DFT results

Within HSE06, the complex formed by B at the C position and a missing Si atom in 4H-SiC (at h-C and h-Si lattice sites, total magnetization 0 μB for q = +1 and 1 μB for q = 0) (remark: one charge is never the lowest (negative U); the same atoms are lower as another defect; the spin is unsure; it has rearranged away from the named sites; the carrier changes its orbital on the way; such barriers missed their lab check, and real ones can be far lower) is found to have a non-radiative electron-capture barrier by Marcus theory, starting from charge state +1 of 0.05 eV, a classical barrier to hole trapping by the defect in charge state 0, from configuration-coordinate curves of 2.09 eV and a nonradiative hole capture barrier in the Marcus approximation, charge state 0 before capture of 1.30 eV.
Within r2SCAN, the complex formed by Al at the Zn position and a missing Ga atom in InGaZnO4 [P2/m, monoclinic] (no cation disorder, net spin moment per supercell 1 μB in charge state +1 and 0 μB in charge state 0) (remark: one charge is never the lowest (negative U); the spin is unsure; from an extrapolated curve; such barriers missed their lab check, and real ones can be far lower) is found to have a non-radiative electron-capture barrier by Marcus theory, starting from charge state +1 of 0.00 eV, a classical barrier to hole trapping by the defect in charge state 0, from configuration-coordinate curves of 0.03 eV and a nonradiative hole capture barrier in the Marcus approximation, charge state 0 before capture of 0.06 eV.
Within DD-r2SCAN, Ag at the Si position in α-quartz SiO2 [P3221, trigonal] (overall spin moment 2 μB when the defect charge is +1, 1 μB when it is 0) (remark: the same atoms are lower as another defect; a real capture probably passes through an excited state; the carrier changes its orbital on the way; such barriers missed their lab check, and real ones can be far lower) is found to have a nonradiative hole capture barrier in the Marcus approximation, charge state 0 before capture of 0.44 eV.
N at the O position in o-HfO2 [Pca21, orthorhombic] (O site type: 4 × Hf at mean 2.18 Å, spin polarization 0 μB at q = +5 and 1 μB at q = +4, metastable minimum used for q = +4) was studied in HISS (remark: it has rearranged away from the named sites; one charge is never the lowest (negative U); an unsure charge correction; a lower structure may be missing; such barriers missed their lab check, and real ones can be far lower), where its non-radiative electron-capture barrier by Marcus theory, starting from charge state +5 equals 0.14 eV, its classical barrier to hole trapping by the defect in charge state +4, from configuration-coordinate curves equals 2.23 eV and its nonradiative hole capture barrier in the Marcus approximation, charge state +4 before capture equals 1.42 eV.
Within HISS, the complex formed by C at the Si position and Ge at the Si position in beta-Si3N4 (total spin moment of 0 μB in the -2 charge state and 1 μB in the -3 charge state, with a metastable structure in the -2 charge state) (remark: one charge is never the lowest (negative U); one vibration describes it poorly; the carrier changes its orbital on the way; from an extrapolated curve; such barriers missed their lab check, and real ones can be far lower) is found to have a non-radiative electron-capture barrier by Marcus theory, starting from charge state -2 of 0.30 eV.
Ni at the Zn position in sphalerite ZnTe (overall spin moment 2 μB when the defect charge is 0, 1 μB when it is -1) was studied in HSE06 (remark: such barriers missed their lab check, and real ones can be far lower), where its non-radiative electron-capture barrier by Marcus theory, starting from charge state 0 equals 1.80 eV and its nonradiative hole capture barrier in the Marcus approximation, charge state -1 before capture equals 1.11 eV.
Within HSE06, an aluminum–nitrogen divacancy in w-AlN (total spin moment of 1 μB in the +1 charge state and 0 μB in the 0 charge state, with a metastable structure in the 0 charge state) (remark: the carrier changes its orbital on the way; such barriers missed their lab check, and real ones can be far lower) is found to have a nonradiative hole capture barrier in the Marcus approximation, charge state 0 before capture of 0.31 eV.
Within HSE06, Ga at the Ti position in rutile TiO2 [P42/mnm, tetragonal] (overall spin moment 1 μB when the defect charge is 0, 0 μB when it is -1) (remark: depends on the cell's size; from an extrapolated curve; such barriers missed their lab check, and real ones can be far lower) is found to have a non-radiative electron-capture barrier by Marcus theory, starting from charge state 0 of 0.60 eV.
Within HISS, Ti at the Mo position in 2H-MoS2 [P63/mmc, hexagonal] (overall spin moment 0 μB when the defect charge is 0, 1 μB when it is -1) (remark: such barriers missed their lab check, and real ones can be far lower) is found to have a nonradiative hole capture barrier in the Marcus approximation, charge state -1 before capture of 0.06 eV.
Ni on Hf's site in HfSiO4 [I41/amd] (net spin 3 μB at charge -1 and 2 μB at charge -2) was studied in r2SCAN (remark: a real capture probably passes through an excited state; such barriers missed their lab check, and real ones can be far lower), where its nonradiative hole capture barrier in the Marcus approximation, charge state -2 before capture equals 0.05 eV.
Within DD-r2SCAN, Os on Ti's site in tetragonal SrTiO3 [I4/mcm] (net spin 1 μB at charge +3 and 2 μB at charge +2) (remark: the carrier changes its orbital on the way; depends on the cell's size; may include a distortion of the host itself; such barriers missed their lab check, and real ones can be far lower) is found to have a non-radiative electron-capture barrier by Marcus theory, starting from charge state +3 of 0.93 eV and a nonradiative hole capture barrier in the Marcus approximation, charge state +2 before capture of 0.03 eV.
Cd at the Zr position in monoclinic ZrO2 [P21/c, monoclinic] (overall spin moment 2 μB when the defect charge is +2, 1 μB when it is +1) was studied in HISS (remark: the same atoms are lower as another defect; the carrier changes its orbital on the way; the host also self-traps holes; such barriers missed their lab check, and real ones can be far lower), where its nonradiative hole capture barrier in the Marcus approximation, charge state +1 before capture equals 0.04 eV.
Within DD-r2SCAN, Ni at the La position in hexagonal La2O3 [P-3m1, trigonal] (overall spin moment 3 μB when the defect charge is 0, 2 μB when it is -1) (remark: such barriers missed their lab check, and real ones can be far lower) is found to have a non-radiative electron-capture barrier by Marcus theory, starting from charge state 0 of 1.23 eV.
Co at the Y position in C-type Y2O3 (Y site type: 6 × O at mean 2.28 Å, spin polarization 3 μB at q = +1 and 4 μB at q = 0, metastable minimum used for q = +1) was studied in r2SCAN (remark: the same atoms are lower as another defect; from an extrapolated curve; such barriers missed their lab check, and real ones can be far lower), where its non-radiative electron-capture barrier by Marcus theory, starting from charge state +1 equals 2.24 eV.
Within HISS, Te on O's site in bixbyite In2O3 [Ia-3] (net spin 1 μB at charge +3 and 0 μB at charge +2, in a metastable form at charge +2) (remark: it has rearranged away from the named sites; one charge is never the lowest (negative U); the host also self-traps holes; such barriers missed their lab check, and real ones can be far lower) is found to have a nonradiative hole capture barrier in the Marcus approximation, charge state +2 before capture of 0.16 eV.
Zn on Ga's site next to a vacancy of Ga in wurtzite GaN [P63mc] (net spin 2 μB at charge 0 and 3 μB at charge -1, in a metastable form at charge 0) was studied in HISS (remark: the same atoms are lower as another defect; may be a broken-symmetry spin state; the spin is unsure; the carrier's state changes on the way, so the curve is extrapolated; the carrier changes its orbital on the way; such barriers missed their lab check, and real ones can be far lower), where its non-radiative electron-capture barrier by Marcus theory, starting from charge state 0 equals 1.15 eV.
Within HSE06, S on As's site next to a vacancy of As in zinc-blende GaAs [F-43m] (net spin 1 μB at charge +1 and 0 μB at charge 0) (remark: one charge is never the lowest (negative U); other motions may carry the capture; one vibration describes it poorly; from an extrapolated curve; such barriers missed their lab check, and real ones can be far lower) is found to have a non-radiative electron-capture barrier by Marcus theory, starting from charge state +1 of 0.21 eV.
Within r2SCAN, Al on As's site in zinc-blende AlAs [F-43m] (net spin 2 μB at charge 0 and 1 μB at charge -1) (remark: such barriers missed their lab check, and real ones can be far lower) is found to have a non-radiative electron-capture barrier by Marcus theory, starting from charge state 0 of 0.34 eV and a nonradiative hole capture barrier in the Marcus approximation, charge state -1 before capture of 0.50 eV.
Within r2SCAN, N on Ge's site next to interstitial O in diamond-cubic Ge [Fd-3m] (net spin 1 μB at charge 0 and 0 μB at charge -1) (remark: from an extrapolated curve; such barriers missed their lab check, and real ones can be far lower) is found to have a non-radiative electron-capture barrier by Marcus theory, starting from charge state 0 of 0.00 eV, a classical barrier to hole trapping by the defect in charge state -1, from configuration-coordinate curves of 0.01 eV and a nonradiative hole capture barrier in the Marcus approximation, charge state -1 before capture of 0.00 eV.
Within r2SCAN, the complex formed by Ta at the Hf position and a H interstitial defect in ordered Hf0.5Zr0.5O2 [Pc, monoclinic] (total spin moment of 1 μB in the -1 charge state and 0 μB in the -2 charge state, with a metastable structure in the -2 charge state) (remark: from an extrapolated curve; such barriers missed their lab check, and real ones can be far lower) is found to have a non-radiative electron-capture barrier by Marcus theory, starting from charge state -1 of 0.18 eV.
Within HSE06, the complex formed by Ca at the Ga position and a missing Ga atom in beta-Ga2O3 (4-fold O-coordinated Ga site (mean distance 1.84 Å) and 6-fold O-coordinated Ga site (mean distance 2.00 Å), total magnetic moment 1 μB for q = +1 and 2 μB for q = 0) (remark: the same atoms are lower as another defect; the spin is unsure; may be a broken-symmetry spin state; the carrier's state changes on the way, so the curve is extrapolated; such barriers missed their lab check, and real ones can be far lower) is found to have a non-radiative electron-capture barrier by Marcus theory, starting from charge state +1 of 0.71 eV.
Tc at the Cd position in zinc-blende CdTe (overall spin moment 4 μB when the defect charge is +1, 5 μB when it is 0) was studied in DD-r2SCAN (remark: the spin is unsure; from an extrapolated curve; such barriers missed their lab check, and real ones can be far lower), where its non-radiative electron-capture barrier by Marcus theory, starting from charge state +1 equals 1.51 eV, its classical barrier to hole trapping by the defect in charge state 0, from configuration-coordinate curves equals 0.00 eV and its nonradiative hole capture barrier in the Marcus approximation, charge state 0 before capture equals 0.00 eV.
Ga at the Mg position in rock-salt MgO (overall spin moment 1 μB when the defect charge is 0, 0 μB when it is -1) was studied in DD-r2SCAN (remark: one charge is never the lowest (negative U); such barriers missed their lab check, and real ones can be far lower), where its non-radiative electron-capture barrier by Marcus theory, starting from charge state 0 equals 0.02 eV.
Within HSE06, Sn at the Al position in corundum (Al2O3) (overall spin moment 0 μB when the defect charge is +1, 1 μB when it is 0) (remark: one charge is never the lowest (negative U); such barriers missed their lab check, and real ones can be far lower) is found to have a non-radiative electron-capture barrier by Marcus theory, starting from charge state +1 of 0.02 eV and a nonradiative hole capture barrier in the Marcus approximation, charge state 0 before capture of 2.43 eV.
The complex formed by a substitutional Bi impurity and a substitutional Te impurity in diamond cubic Si (overall spin moment 0 μB when the defect charge is +1, 1 μB when it is 0) was studied in DD-r2SCAN (remark: it has rearranged away from the named sites; such barriers missed their lab check, and real ones can be far lower), where its non-radiative electron-capture barrier by Marcus theory, starting from charge state +1 equals 0.09 eV.
Within HSE06, a missing Ga atom in zinc-blende GaP [F-43m, cubic] (overall spin moment 2 μB when the defect charge is -1, 1 μB when it is -2) (remark: the carrier changes its orbital on the way; such barriers missed their lab check, and real ones can be far lower) is found to have a non-radiative electron-capture barrier by Marcus theory, starting from charge state -1 of 1.76 eV and a nonradiative hole capture barrier in the Marcus approximation, charge state -2 before capture of 0.44 eV.
Within HSE06, a N-on-B antisite in hexagonal BN (overall spin moment 1 μB when the defect charge is +1, 0 μB when it is 0) (remark: other motions may carry the capture; such barriers missed their lab check, and real ones can be far lower) is found to have a non-radiative electron-capture barrier by Marcus theory, starting from charge state +1 of 1.79 eV.